Simulation summary

Task: estimate the DFT (PBEsol) result for Ge diffusion along the Σ7 (21-30)[0001] symmetric tilt grain boundary in hcp Ru (remark: the same calculation in r2SCAN missed its lab check; may depend on the cell's width).
Answer: activation energy difference relative to bulk diffusion, along the easiest direction -2.25 eV and activation energy in the easiest direction minus the bulk value, plus the segregation energy -3.53 eV

Q: What does DFT (r2SCAN) give for Ru migration along the Σ5 (310)[001] symmetric tilt grain boundary in fcc Ir (remark: this method missed its lab check; not relaxed in its magnetic state)?
A: The activation energy difference relative to bulk diffusion, along the easiest direction is -2.05 eV and the activation energy in the easiest direction minus the bulk value, plus the segregation energy is -2.12 eV.

Q: What does RPBE give for W self-diffusion along the coincidence interface of W(110) with Al-terminated α-Al2O3(0001) (matched at 11:4 surface cells, rotated by 7.1°, Al2O3 strained by 3% and -3.4%) (remark: the same calculation in r2SCAN missed its lab check; an idealized interface; metastable, as the host can rebuild around the defect; the path in the bulk is nearly flat, and its top is unsure; the cell's two interfaces act on each other across the thin layer)?
A: The activation energy difference relative to bulk diffusion, along the easiest direction is -2.24 eV.

Q: What does DFT (PBEsol) give for Co diffusion along the Σ27 (115)[1-10] symmetric tilt grain boundary in fcc Cu (remark: the same calculation in r2SCAN missed its lab check; may depend on the cell's width)?
A: The activation energy difference relative to bulk diffusion, along the easiest direction is -0.87 eV and the activation energy in the easiest direction minus the bulk value, plus the segregation energy is -0.82 eV.